Computed values

DFT-PBEsol gives Tl2AgSb (Amm2) (at 1 GPa) a density of states N(E) averaged over approximately E$_F$ ± 0.2 eV of 0.334 states/eV per atom and an avg. Fermi velocity v$_F$ of 8.205 10⁵ m/s.
r2SCAN+rVV10 gives C24H15F6O8NS8 (P-1) a hole eff. mass (directional harmonic avg.) of 1.800 m₀.
DFT-HSE06 predicts that Cu$_2$B$_2$S$_3$Se (Pc, #7) (+1.5% uniaxial strain parallel to [100]) has a strong-absorption edge at α = 10 × 10⁴ cm⁻¹ of 3.749 eV, a 589 nm reflectivity of 23.35 %, an index of refraction at 589 nm of 2.870, a k at 589 nm of 0.000, an index of refraction at 193 nm of 2.057 and a k at 193 nm of 1.510.
DFT-r2SCAN gives NiGeO3 (R32) (R32 order with 75% unlike pairs) a computed energy band gap of 1.95 eV.